Within r2SCAN-L, HfCoNiSi3 in R3m (P = 4 GPa) is found to have an electronic DOS in a window of about ±0.2 eV centered on the Fermi energy of 0.328 states/eV per atom. Within MACE-MPA-0 (machine-learned potential), SrLa2Ga3 in P4/mmm is found to have a cell volume per atom of 27.6 Å³/atom. Within DFT-PBEsol, In2Ga3AsP4 in R3m is found to have a K_0 of 72 GPa. PbCd2S3 in Imm2 (ε_[001] = +3%, uniaxial) was studied in DFT-r2SCAN, where its strain-induced change in total energy equals 1.191 meV/atom and its uniaxial stress (tension positive) equals 0.484 GPa.